WTeSe [P6_3mc] by HSE06+D3 -> calculated band gap 0.99 eV